Simulation summary

At the B3LYP-D4/C-PCM level, INT2 on the aqueous-phase pathway for Si–N bond breaking by H3PO4 in the SiF3-NHSiH3 cluster model of silicon nitride (4 further explicit waters, etchant at 1 mol/L, associative path; at this point: adduct) shows a Si–N distance to the leaving group of 1.920 angstrom, a new-bond length d(Si–O) of 1.662 angstrom and an angle between the newly formed bond and the leaving-group bond of 88 degrees.

According to r2SCAN with half a core hole, a hydroxyl's O at interstitial H (charge +1) in amorphous In-Zn oxide (In:Zn = 1:3) (remark: such values missed their lab check; a learned potential made the glass; some sites include a lasting rearrangement of the glass) has a site-averaged oxygen K-edge X-ray absorption centroid shift (31 sites, each referenced to the same atom without the defect) of 1.40 eV, a ΔE_centroid (O K-edge XAS, same atom with defect minus without, min over 31 sites) of 0.96 eV, a highest value over 31 sites of the oxygen K-edge X-ray absorption centroid shift, referenced to the same atom without the defect of 1.75 eV, a 1σ spread in the O K-edge centroid shift across 31 sites of 0.25 eV, a first-moment (centroid) shift ΔE of the O K-edge absorption versus the same atom in the defect-free host, mean for the 6 sites coordinated to 2 In and 1 Zn of 1.49 eV and a first-moment (centroid) shift ΔE of the O K-edge absorption versus the same atom in the defect-free host, mean for the 4 sites coordinated to 1 In and 1 Zn of 1.50 eV.

At the HISS level, P on N's site next to interstitial F in wurtzite GaN [P63mc] (net spin 0 μB at charge +1 and 1 μB at charge 0) (remark: one charge is never the lowest (negative U); such values missed their lab check) shows a reorganization energy in charge state +1, from the optimized geometry of charge state 0 of 1.93 eV and a reorganization energy in charge state 0, from the optimized geometry of charge state +1 of 2.20 eV.

According to HSE06 at r2SCAN's lattice, the Y–C complex (Y_Zr–C_O) in HfZrO4 [Pc] (polar orthorhombic phase, Hf and Zr in alternate (001) planes, charge +2, at a 4-fold site of O, C1 symmetry, local vibrational mode: the 2nd highest of 2, an asymmetric O-C-O stretch) (remark: its lab check passed, but had no case like this) has a harmonic frequency of 1053 cm⁻¹.

At the DFT (PBEsol) level, B interstitial diffusion within the plane of the Σ5 (310)[001] symmetric tilt GB in CsCl-type NiAl (remark: not checked against measurements) shows a segregation energy relative to the same defect in bulk NiAl (negative = favourable) of -3.53 eV.

At the DFT (r2SCAN) level, interstitial Fe in W2N [I41/amd] shows a QTAIM atomic charge q(Fe) of -0.83 e, a local magnetic moment on Fe of 0 μ_B, a V_rel of 14.0 Å^3 and a minimum Fe-W distance of 2.10 angstrom.

According to r2SCAN+rVV10, AlN(0001), with NH2 on three in four of the top Al atoms and NH3 on the rest, after adsorbing 1.0 HCl per nm² (1.00 nm² cell) (remark: a rebuilt layer, which a real surface needn't reach; the polar slab has an unscreened field) has a HOMO level of the slab's upper half relative to vacuum of -5.71 eV and a vacuum-referenced CBM projected on the upper half of the slab of -1.31 eV.

According to ωB97M-V/SMD//B3LYP-D4, transition state 1 in the aqueous-phase Ga–P scission of the GaP model cluster Ga(OH)2(H2O)-PH2 by H3PO4 (6 further explicit waters, etchant at 1 mol/L, a path on which the metal first binds the new group; at this point: Ga-O forms) has a bond order (Wiberg) of the Ga–P linkage to the departing fragment of 0.98, an IAO atomic charge at the Ga centre of 1.06 e, an IAO charge q(P) of the leaving atom of -0.19 e and a Wiberg bond order (WBO) of the forming gallium–oxygen bond of 0.15.

According to ωB97X-D3(BJ), the TS of the ligand exchange ReF6(g) + AlI3(g) → ReF5I(g) + AlFI2(g) (doublet (S = 1/2) path, step 1 of 2) has an abs(ν_imag) of 84 cm⁻¹, a net charge of the first reactant fragment from Hirshfeld population analysis of 0.21 e and an integrated spin density on the atoms of reactant 1 of 0.97.

According to PBEsol ΔSCF on r2SCAN+rVV10 geometries, an N atom (in C9H17HfN2; bonded to 2 C and Hf; one of 2 alike) of the adsorbed product of the step Si-H* + HfCp(NMe2)3 → Si-Hf(C5H5)(NMe2)2* + HNMe2 on Si(100)-(2×1) with two H atoms per dimer, one at each end (coverage = 0.85/nm2) (remark: not checked against measurements; the product may have lower forms) has a N 1s CLS referenced to N bonded to 2 C and Hf in free CpHf(NMe2)3, average of 3 like atoms of -0.15 eV.

According to rev-vdW-DF2//r2SCAN+rVV10, the reaction AlCl3(CO)* + CO(g) → AlCl3(CO)2* at a top Al atom (originally bonded to 3 O) on bare alpha-Al2O3(0001) (surface area of 1.37 nm² per cell) (remark: not checked against measurements; a state may be metastable; the last uptake includes an O atom's return to its site) has a reaction energy of the ligand uptake step of -0.05 eV.

At the r2SCAN ΔSCF on r2SCAN+rVV10 geometries level, an N atom (in C12H29N3Ta; bonded to 2 C and Ta; one of 2 alike) of reacted Ta(NtBu)(NEt2)3 (split into C12H29N3Ta (on O and Zr) and C4H10N (on Zr)) on clean (-111) face of ZrO2 in the monoclinic phase (coverage = 0.56/nm2) (remark: not checked against measurements; other products may be lower) shows a N 1s XPS binding-energy shift relative to the N with 2 C neighbours and one Ta neighbour in gas-phase Ta(NtBu)(NEt2)3 of 0.66 eV, an initial-state part of the N 1s shift (relative to N bonded to 2 C and Ta in gaseous Ta(NtBu)(NEt2)3) of 1.56 eV and a final-state (screening) part of the N 1s shift (relative to N bonded to 2 C and Ta in gaseous Ta(NtBu)(NEt2)3) of -0.90 eV.

According to LAK on r2SCAN geometries, a Ga atom (bonded to 5 O at 1.82 to 2.31 Å) in amorphous In-Ga-Zn oxide (In:Ga:Zn = 2:1:1) (defect-free, quenched sample 8) (remark: such values missed their lab check; a learned potential made the glass) has a ⁷¹Ga quadrupole coupling constant (C_Q) of -21.9 MHz.

According to hybrid DFT (HSE06), a Bi-for-B substitution in cubic BAs (lowest-energy structure taken separately for each charge) (remark: not checked against measurements) has a transition level ε(0/+) measured from the VBM of 1.05 eV, a pressure coefficient of ε(+1/0) − EV of -4 meV/GPa and a pressure coefficient of EC − ε(+1/0) of -3 meV/GPa.

According to rev-vdW-DF2//r2SCAN+rVV10, the reaction CoCl2(NH3)* + NH3(g) → CoCl2(NH3)2* at a top Co atom (originally bonded to 5 O) on bare CoO(100) (1.42 nm² cell) (remark: not checked against measurements; its electronic state is in doubt) has a reaction energy of the ligand uptake step of -0.59 eV.

According to RPBE//rev-vdW-DF2, IrCp(CO)2 adsorbed on Ir(100) (remark: the same calculation in rev-vdW-DF2 missed its lab check on binding energies; an adsorbate's ring lies on the surface, and has nearly left its metal) has a Gibbs adsorption energy within the harmonic approximation at 200 °C and 10 Pa of -1.04 eV, a Gibbs adsorption energy within the harmonic approximation at 300 °C and 10 Pa of -0.73 eV and a Gibbs adsorption energy within the harmonic approximation at 400 °C and 10 Pa of -0.42 eV.

According to r2SCAN with HSE06 band edges, a Mg-for-Al substitution in GaAl3P4 [P-43m] (ordered alloy, under the most favorable growth conditions for the defect, Δμ_Mg = -1.25 eV and Δμ_Al = -1.31 eV relative to the elemental phases) (remark: not checked against measurements) has a formation energy in the +1 charge state with the Fermi level at the valence band maximum of 2.53 eV, a formation energy in the -1 charge state with the Fermi level at the valence band maximum of 1.86 eV and a formation energy for EF in the middle of the band gap of 0.71 eV.

At the LAK on r2SCAN geometries level, a Zn atom (bonded to 4 O; 2.20 Å from the defect) at an O vacancy holding one H (charge -1; as H on metal; the missing O was bonded to 3 In and 1 Zn; nearest metals In at 2.0 Å, Zn at 2.2 Å, In at 2.3 Å, In at 2.3 Å and Ga at 3.0 Å) in a-InGaZnO (In:Ga:Zn = 3:1:1) (remark: such values missed their lab check; a learned potential made the glass; it may ionize in a larger cell; metals trap two of the electrons, and in HSE06 such forms are almost never as stable as charge +1; includes a lasting rearrangement of the glass) shows a ⁶⁷Zn C_Q of -27.3 MHz.

According to DFT (r2SCAN), the Si–Mg complex (Si_C–Mg_Si) in 4H-SiC (on the hexagonal site of Si and the quasi-cubic site of C, magnetic moment 1 μB at charge +1 and 0 μB at charge 0, metastable configuration at charge 0) (remark: it has rearranged away from the named sites; one charge is never the lowest (negative U); such barriers missed their lab check, and real ones can be far lower) has a classical activation energy for electron capture at charge +1, from the CC diagram of 1.22 eV, a nonradiative electron capture barrier in the Marcus approximation, charge state +1 before capture of 1.31 eV, a classical hole-capture energy barrier from the crossing of the configuration-coordinate curves, initial charge 0 of 0.02 eV and a Marcus-theory energy barrier to hole capture, initial charge 0 of 0.00 eV.

According to r2SCAN ΔSCF on r2SCAN+rVV10 geometries, an Al atom (in CH3AlCl; bonded to C and Cl, and to Ge of the surface) of reacted AlMe2Cl (split into CH3AlCl (on Ge and Si) and CH3 (on Si)) on adsorbate-free (100) surface of Si0.5Ge0.5 with p(2×2)-ordered tilted dimers (coverage = 0.82/nm2) (remark: its lab check passed, but had no case like this; one random arrangement of the alloy; its calibration, in a metal, may not carry over; other products may be lower) has an Al 2p3/2 binding energy (referenced to the vacuum level of the adsorbate-free surface, calibrated to one measured line) of 79.24 eV.

According to PBEsol + non-self-consistent spin-orbit coupling on rescaled r2SCAN geometries, a free-standing 4.01 nm thick (110) film of RuAl [Pm-3m] (19-atomic-layer film with current flowing along [1-10] at 300 K) (remark: not checked against measurements; a slightly lower magnetic state may exist) has a ballistic conductance per unit width of 47.2 G₀/nm, a ballistic conductance normalised to cross-sectional area of 0.914 ×10¹⁵ S/m², a Sharvin conductance per unit area relative to the bulk value of 0.684 and a conductivity normalised by its bulk value at the same constant τ of 0.544.

According to DD-PBE0 on HSE06 geometries, the Li–Ge complex (Li_i–Ge_Si) in low quartz (SiO2) (charge state 0, total spin 1/2, approximate point group C1) (remark: this charge is never the stable one) has a total spin population on the Ge atoms of 0.48 electrons, a total spin population on the Li atoms of 0.00 electrons, a total spin population on the O atoms of 0.51 electrons and a total spin population on the Si atoms of 0.01 electrons.

At the DFT (r2SCAN) level, the recoil ejection of Zn from the surface of hydroxylated wurtzite ZnO(0001), with 5.6 bridging OH per nm² (kick along the outward normal to the Zn atom, which has 4 Zn-O bonds to the surface and lies 2.37 Å below the highest atom, 1.08 nm² cell at 0 K) (remark: not checked against measurements) shows an unrelaxed removal energy of neutral Zn (all atoms fixed) of 7.73 eV.

According to RPBE on r2SCAN geometries, one impact of a neutral 50 eV Ar atom on (2×1) O overlayer of 0.5 ML coverage on Mo(110), O in threefold hollows (incident along the normal, on a line that passes 0.97 Å from Mo 0.1 Å below the top and 1.70 Å from Mo at the top, slab at 0 K, at the moment of the greatest force on the projectile) (remark: not checked against measurements; one trajectory, not a mean) has an E_pot relative to the resting slab plus the isolated projectile of 25.04 eV.